DFT results

Crystal; Case; Method; Remark; Result
OH-terminated α-cristobalite SiO2(101) bearing 4.9 single Si–OH groups per square nanometer; "O atom (in C5CrO5; bonded to C; accepting an H bond from O; one of 4 alike) of the adsorbed product of the step Cr(CO)6 → Cr(CO)5* + CO, areal coverage of 0.61 per square nanometer"; r2SCAN+rVV10; the product may have lower forms; "bond length O-C 1.15 Å; hydrogen-bond length from H to its acceptor (accepted from O) 1.94 Å; height above the adsorbate-free surface's top heavy atom 1.5 Å"
bare In0.5Ga0.5As(110); O atom (bonded to C, and to Ga of the surface) of intact adsorbed HCOOH, coverage 0.69 per nm²; r2SCAN+rVV10; the alloy is an ordered stand-in; "bond length O-C 1.23 Å; bond length O-Ga (to the surface) 2.07 Å; height above the adsorbate-free surface's top heavy atom 0.8 Å"